Li$_{6}$WN$_{4}$ (lithium nitridotungstate) (space group P4$_{2}$/nmc, #137), (101) surface plane by r2SCAN meta-GGA → ionization energy 4.43 eV
As2O5 (space group P41212), (101) surface by r2SCAN+rVV10 → ionization energy 8.58 eV
GeTe (germanium monotelluride) (space group P2$_{1}$3, #198), (100) surface plane by r2SCAN meta-GGA → ionization energy 4.82 eV
VO[BO2F(OH)] (space group P-1), (001) surface by r2SCAN+U+rVV10 → ionization energy 7.84 eV
Be$_{2}$BaN$_{2}$ (space group I4/mcm, #140), (001) surface plane by r2SCAN meta-GGA → ionization energy 1.23 eV
La$_{3}$AsSe$_{3}$ (space group R3c, #161), (11$\bar{2}$0) surface plane by r2SCAN+rVV10 → ionization energy 4.77 eV
Al$_{4}$SiCN$_{4}$ (space group R3m, #160), (11$\bar{2}$0) surface plane by r2SCAN meta-GGA → ionization energy 5.14 eV
Mg$_{5}$Ca$_{3}$F$_{16}$ (space group P2$_{1}$/c, #14), (31$\bar{1}$) surface plane by r2SCAN+rVV10 → ionization energy 8.42 eV